DFT results

According to PBE0-D4//rev-vdW-DF2, solid Ni(C9H21Si2)2 (C9H21Si2 has SMILES C[Si](C)(C)C=C[CH-][Si](C)(C)C) (molecular crystal, space group P-1) (remark: the same calculation in rev-vdW-DF2 missed its lab check on differences between like compounds; melting and decomposition are ignored; this method overstates metal-organics' vapor pressures, on average over tenfold) has a log10 of the vapor pressure in Pa at 25 °C of -1.5, a log10 of the vapor pressure in Pa at 100 °C of 2.3, a log10 of the vapor pressure in Pa at 150 °C of 4.0, a log10 of the vapor pressure in Pa at 200 °C of 5.4 and a temperature at which the vapour pressure of the solid reaches 1 Torr of 370 K.
At the rev-vdW-DF2 level, solid Hg(SiMe3)2 (molecular crystal, space group Ccce, 4 formula units per primitive cell) (remark: this method missed its lab check on differences between like compounds; melting and decomposition are ignored; this method overstates metal-organics' vapor pressures, on average over tenfold; a very soft mode may overstate the entropy and pressure; this functional's sublimation energies depend on the pseudopotentials) shows a log10 of the vapor pressure in Pa at 25 °C of 0.2, a log10 of the vapor pressure in Pa at 75 °C of 2.4, a log10 of the vapor pressure in Pa at 125 °C of 4.1 and a temperature at which the vapour pressure of the solid reaches 1 Torr of 341 K.
At the r2SCAN-D4//rev-vdW-DF2 level, solid Ir(cod)(C5H5) (P21/c molecular solid, 4 f.u. in each primitive cell, hypothetical packing borrowed from the analogous cobalt compound) (remark: the same calculation in rev-vdW-DF2 missed its lab check on differences between like compounds; melting and decomposition are ignored; this method overstates metal-organics' vapor pressures, on average over tenfold) shows a log10 of the vapor pressure in Pa at 25 °C of -0.3, a log10 of the vapor pressure in Pa at 50 °C of 0.9, a log10 of the vapor pressure in Pa at 100 °C of 2.9, a log10 of the vapor pressure in Pa at 150 °C of 4.4 and a temperature at which the vapour pressure of the solid reaches 1 Torr of 352 K.
At the r2SCAN-D4//rev-vdW-DF2 level, solid In2(C2H6NO)2(Et)4 (C2H6NO has SMILES NCC[O-]) (P21/c molecular solid, 2 f.u. in each primitive cell, hypothetical packing borrowed from the analogous aluminum compound) (remark: the same calculation in rev-vdW-DF2 missed its lab check on differences between like compounds; melting and decomposition are ignored; this method overstates metal-organics' vapor pressures, on average over tenfold) shows a log10 of the vapor pressure in Pa at 25 °C of -2.5, a log10 of the vapor pressure in Pa at 75 °C of 0.4, a log10 of the vapor pressure in Pa at 125 °C of 2.6, a log10 of the vapor pressure in Pa at 175 °C of 4.2 and a temperature at which the vapour pressure of the solid reaches 1 Torr of 387 K.
According to r2SCAN-D4//rev-vdW-DF2, solid Hf(C8H13O3)4 (C8H13O3 has SMILES CC([O-])=CC(=O)OC(C)(C)C) (molecular crystal, space group I41/a, 2 formula units per primitive cell, hypothetical packing copied from the Zr analogue) (remark: the same calculation in rev-vdW-DF2 missed its lab check on differences between like compounds; melting and decomposition are ignored; this method overstates metal-organics' vapor pressures, on average over tenfold; a very soft mode may overstate the entropy and pressure) has a log10 of the vapor pressure in Pa at 25 °C of -8.4, a log10 of the vapor pressure in Pa at 200 °C of 2.6 and a log10 of the vapor pressure in Pa at 300 °C of 5.8.
At the rev-vdW-DF2 level, solid Fe2(C3H6Se2)(CO)6 (C3H6Se2 has SMILES [Se-]CCC[Se-]) (molecular crystal, space group P21, 2 formula units per primitive cell, an ordered model of a disordered crystal) (remark: this method missed its lab check on differences between like compounds; melting and decomposition are ignored; this method overstates metal-organics' vapor pressures, on average over tenfold; this functional's sublimation energies depend on the pseudopotentials) shows a log10 of the vapor pressure in Pa at 25 °C of -0.9, a log10 of the vapor pressure in Pa at 75 °C of 1.7, a log10 of the vapor pressure in Pa at 125 °C of 3.6 and a temperature at which the vapour pressure of the solid reaches 1 Torr of 359 K.
At the PBE0-D4//rev-vdW-DF2 level, solid Cr(C11H10)(CO)3 (C11H10 has SMILES C1=CC2CC1c1ccccc12) (molecular crystal, orthorhombic Pna2_1, primitive cell with 4 formula units) (remark: the same calculation in rev-vdW-DF2 missed its lab check on differences between like compounds; melting and decomposition are ignored; this method overstates metal-organics' vapor pressures, on average over tenfold) shows a log10 of the vapor pressure in Pa at 25 °C of -1.9, a log10 of the vapor pressure in Pa at 75 °C of 0.7, a log10 of the vapor pressure in Pa at 125 °C of 2.6, a log10 of the vapor pressure in Pa at 175 °C of 4.1 and a temperature at which the vapour pressure of the solid reaches 1 Torr of 384 K.
At the r2SCAN-D4//rev-vdW-DF2 level, solid Pt(C8H5F3NO)2 (C8H5F3NO has SMILES [O-]C(=Cc1ccccn1)C(F)(F)F) (molecular crystal, space group P-1, 2 formula units per primitive cell) (remark: the same calculation in rev-vdW-DF2 missed its lab check on differences between like compounds; melting and decomposition are ignored; this method overstates metal-organics' vapor pressures, on average over tenfold) shows a log10 of the vapor pressure in Pa at 25 °C of -6.5, a log10 of the vapor pressure in Pa at 150 °C of 0.6, a log10 of the vapor pressure in Pa at 200 °C of 2.4, a log10 of the vapor pressure in Pa at 250 °C of 3.9 and a temperature at which the vapour pressure of the solid reaches 1 Torr of 464 K.